Cs2NaScCl6 double perovskite [Fm-3m], on the lattice of Cs2NaTbCl6 / PBEsol (remark: doubtful) / directionally averaged hole effective mass (harmonic mean) 1.903 m0
CsKH2Cl4 [I422], on the lattice of CsKH2Br4 / SCAN (remark: doubtful) / directionally averaged hole effective mass (harmonic mean) 2.003 m0
BeCd2SSe2 [Cm] / PBEsol / directionally averaged hole effective mass (harmonic mean) 0.296 m0 / shear modulus (VRH average) 23.71 GPa / modulus of elasticity (Hill average) 63.11 GPa / Poisson's ratio (Voigt–Reuss–Hill average) 0.331 / vL (polycrystal) 4.260 km s⁻¹
LiCuGa2Se2S2 [C2] / r²SCAN / directionally averaged hole effective mass (harmonic mean) 0.709 m0
C6H5PO3 [P21/m], at 1 GPa / LDA / directionally averaged hole effective mass (harmonic mean) 3.026 m0
Cs3TeO4F [I4/mcm] / MVS (remark: doubtful) / directionally averaged hole effective mass (harmonic mean) 2.576 m0
SrPtBr6 [R-3m] / rVV10 / directionally averaged hole effective mass (harmonic mean) 1.648 m0
C5FeO5 [C2/c], at 1.5 GPa / HSE06+D3 (remark: doubtful) / directionally averaged hole effective mass (harmonic mean) 5.486 m0